Computed values

Formula & Space group & Case & Theory & Remark & Formation energy [eV per atom] \\
\hline
Ag$_{2}$Se$_{3}$ & Immm & - & HSE06 & - & 0.11 \\
Pb$_{4}$SSe$_{2}$Te & I$\bar{4}$m2 & - & r²SCAN & - & -0.60 \\
Sr$_{2}$GeS$_{3}$ & C2/c & - & r²SCAN & - & -1.66 \\
AlPt$_{5}$ & P4/mmm & - & BEEF-vdW & doubtful: it includes the strain energy of another functional's geometry & -0.36 \\
Ni5Bi3In4 & P3m1 & - & PET-OMat-S (machine-learned potential) & - & 0.08 \\
PdZrSi & P$\bar{6}$2m & - & PET-OMat-S (machine-learned potential) & - & -0.96 \\
Ru$_{2}$CeMgP$_{2}$ & P$\bar{3}$m1 & - & N12 & - & -0.88 \\
ZnCoRhTi & F$\bar{4}$3m & - & HSE06 & - & -0.55 \\
PbTaSe$_{2}$ & P6$_{3}$/mmc & - & HSE06 & - & -0.77 \\
InScY$_{2}$Na$_{4}$Te$_{8}$ & C2/m & - & MACE-MPA-0 (machine-learned potential) & - & -1.11 \\
Ni$_{2}$ZnLu$_{2}$ & Immm & - & PBEsol & - & -0.50 \\
Ba2SnTiO6 & P4/mmm & started as P4/mmm & WC & - & -2.82 \\
Zr3VCN3 & P4/mmm & - & MACE-MPA-0 (machine-learned potential) & not the ground state & -1.35 \\
La5AgSe8 & I-4 & - & rev-vdW-DF2 & doubtful: it includes the strain energy of another functional's geometry & -1.86 \\
C$_{6}$H$_{5}$ClN$_{2}$ & P$\bar{1}$ & - & LDA & - & -0.14 \\
CeCoNiP2 & P4/nmm & - & SOGGA & doubtful: it includes the strain energy of another functional's geometry & -1.17 \\